Computed values

C₃H₃N₇S₃ (space group P-1), at a pressure of 4.5 GPa by HSE06+D3 -> distance from H to its farthest first-shell neighbor 1.091 Å, relative change in volume ΔV/V0 -20.21 %
CaRhO₆Br (space group P312), lattice fixed to that of SrRhO₆Br by DFT-HSE06 -> calculated minimum direct band gap 2.659 eV, harmonic mean of the directional hole effective masses 2.899 m_e